We ran r²SCAN on Sn₄Co₂Y₃ (C2/m) and found that its mean Co spin magnetic moment including the spin polarization it induces is 1.37 μB.